Computed values

Q: What does SCAN+rVV10 give for Ca2Pb3O8 [C2/m, No. 12] (at 15 GPa)?
A: The calculated bandgap is 1.77 eV.

Q: What does GFN1-xTB (tight binding) give for B2NP [P3m1] (+1% biaxial strain in the (10-10) plane)?
A: The ΔE vs. the undeformed cell is 3.134 meV/atom and the mean in-plane stress σ_∥ (positive = tensile) is 5.477 GPa.